Simulation summary

- Ba₂ZrTiO₆ in #123: r²SCANh cell volume per atom 13.7 A^3/atom
- brownmillerite-type Sr₂Fe₂O₅ in #46: r²SCAN+rVV10 maximum atomic magnetic moment μ_max 3.75 Bohr magnetons, net magnetization 0.00 T, energy of the lowest non-ferromagnetic order relative to the ferromagnetic state -300 meV per magnetic atom; vs expt.: Sr2Fe2O5 (Pnma): ordered moment = 4.5 μB (for Fe, 77 K)
- NaMn2O4 in R-3m: r²SCAN volumetric mass density 4.27 g cm⁻³, cohesive energy (E_coh) 4.70 eV per atom, DOS(EF) 0.066 per eV per atom
- CsNa₅O₃ in #129: GGA-PBE magnetic moment 0.00 μ_B/atom
- Mn2FeO3 in C2/c: r²SCAN+U magnetic moment 0.00 μ_B/atom
- CsLa₂CuSe₄ in #63: r²SCAN volumetric mass density 5.37 g cm⁻³, energy above the convex hull of competing phases -20 meV per atom, cohesive energy (E_coh) 4.66 eV per atom
- CsSmO2 in P63/mmc: r²SCAN (remark: 4f moments left out) magnetic moment 0.00 μ_B/atom
- Mg₂Rh₁₀H₃ in #164: r²SCAN volumetric mass density 10.20 g cm⁻³, energy above the convex hull of competing phases 23 meV per atom, cohesive energy (E_coh) 4.49 eV per atom, DOS(EF) 0.72 per eV per atom
- Cs₃Co₂W₂Cl₁₃ in #8: r²SCAN+U+rVV10 volumetric mass density 4.13 g cm⁻³, energy above the convex hull of competing phases 32 meV per atom
- K₅CoO₂Se in #123: r²SCAN+rVV10 volumetric mass density 2.53 g cm⁻³, energy above the convex hull of competing phases -25 meV per atom, cohesive energy (E_coh) 3.27 eV per atom
- SnCl₂ in #14: r²SCAN+rVV10 volumetric mass density 3.51 g cm⁻³, cohesive energy (E_coh) 3.23 eV per atom; vs expt.: SnCl2 (Pnma): cohesive energy = 870.6 kJ/mol (enthalpy of atomisation at 298.15 K); SnCl2 (phase not stated): density = 3.95 g/cm³ (orthorhombic)
- NaLuF4 in R-3m: r²SCAN magnetic moment 0.00 μ_B/atom
- Bi₂As₂TeS₅ in #2: r²SCAN+D4 cell volume per atom 26.2 A^3/atom
- Na₂CuSb in #63: HSEsol magnetic moment 0.00 μ_B/atom
- Li₂In₃ in #83: GGA-PBEsol (remark: metallic, and in good metals electrons carry most of the heat) average sound velocity vm 2.00 km s⁻¹, longitudinal sound velocity along the fastest direction 3.57 km s⁻¹, min. single-crystal sound speed (all directions) 1.68 km s⁻¹, longitudinal acoustic impedance of the polycrystalline aggregate 19.2 MRayl, κ_min (Cahill, 300 K) 0.49 W/(m K)
- Ag3PS4 in P63mc: r²SCAN+D4 magnetic moment 0.00 μ_B/atom
- TaO(PO4) in P4/n, temperature: 1200: PET-MAD corrected by r²SCAN linear thermal expansivity α averaged over 300–1200 K in molecular dynamics with a DFT-corrected ML force field 3.5 ×10⁻⁶ K⁻¹, axial CTE anisotropy α_max − α_min (300–1200 K, MD with a DFT-corrected potential) 4.7 ×10⁻⁶ K⁻¹, magnitude of the average coefficient of linear thermal expansion between 300 and 1200 K 3.5 ×10⁻⁶ K⁻¹
- Rb5Ni2Au3O10 in P1: r²SCAN+U calculated band-gap energy 1.44 eV
- Re₃N₃F₁₄ in #1: r²SCAN volumetric mass density 4.98 g cm⁻³, cohesive energy (E_coh) 4.38 eV per atom
- Sc₆FeTe₂ in #189: r²SCAN maximum atomic magnetic moment μ_max 2.39 Bohr magnetons, net magnetization 0.13 T, absolute spin polarisation at the Fermi level 3 %, energy of the lowest non-ferromagnetic order relative to the ferromagnetic state 16 meV per magnetic atom
- Re3MnRu in C2/m: r²SCAN formation energy from the elements -0.01 eV per atom
- Heusler Co₂MnSb in #225: GGA-PBE maximum atomic magnetic moment μ_max 3.43 Bohr magnetons, net magnetization 1.28 T, absolute spin polarisation at the Fermi level 98 %, energy of the lowest non-ferromagnetic order relative to the ferromagnetic state 122 meV per magnetic atom
- YTiSeS in #186: GGA-PBE calculated band-gap energy 0.00 eV
- Rb₂MgNi₂Se₄ in #69: r²SCAN+rVV10 magnetic moment 0.00 μ_B/atom
- Yb₃CdIn₂ in #164: r²SCAN magnetic moment 0.00 μ_B/atom
- SmSbTe in #129: GGA-PBEsol cell volume per atom 28.0 A^3/atom
- LiLuS₂ in #141: r²SCANh magnetic moment 0.00 μ_B/atom
- TlAuO in #69: rev-vdW-DF2 calculated isolated monolayer bandgap 2.17 eV
- Dy₂AlGe₂ in #127: GGA-PBE formation energy from the elements -0.73 eV per atom
- spinel CuTi₂S₄: DFT-LDA magnetic moment 0.00 μ_B/atom
- EuTiO3 in Pm-3m: r²SCAN volumetric mass density 6.94 g cm⁻³, energy above the convex hull of competing phases 14 meV per atom, cohesive energy (E_coh) 6.53 eV per atom, DOS(EF) 0.26 per eV per atom; vs expt.: density = 6.952 g/cm³ (perovskite type, X-ray cell volume)
- YPS in P21/m: r²SCAN K0 86 GPa